First-principles data

At the r2SCAN+rVV10 level, TlZnInI4 [P21/m] shows a field gradient Vzz (In) of -1.88 ×10²¹ V/m², a field gradient's asymmetry (In) of 0.16, a quadrupole coupling size (In) of 35.1 MHz and a highest NQR line (In) of 5.84 MHz.
According to r2SCAN+U, Ag2CuF6 [P21/c] has a field gradient Vzz (Ag) of -15.4 ×10²¹ V/m², a field gradient's asymmetry (Ag) of 0.09, a field gradient Vzz (Cu) of -20.3 ×10²¹ V/m², a field gradient's asymmetry (Cu) of 0.04, a quadrupole coupling size (Cu) of 108 MHz and a highest NQR line (Cu) of 54.1 MHz.
At the r²SCAN level, Sr2ScIrO6 [C2/m] shows a field gradient Vzz (Sr) of -2.26 ×10²¹ V/m², a field gradient's asymmetry (Sr) of 0.51, a quadrupole coupling size (Sr) of 16.7 MHz, a highest NQR line (Sr) of 2.72 MHz, a field gradient Vzz (Sc) of 0.34 ×10²¹ V/m² and a field gradient's asymmetry (Sc) of 0.58.
According to r2SCAN+rVV10, RbInGeTe3 [Cmcm] has a field gradient Vzz (Rb) of -1.27 ×10²¹ V/m², a field gradient's asymmetry (Rb) of 0.39, a quadrupole coupling size (Rb) of 4.11 MHz, a highest NQR line (Rb) of 2.11 MHz, a field gradient Vzz (In) of -7.50 ×10²¹ V/m² and a field gradient's asymmetry (In) of 0.50.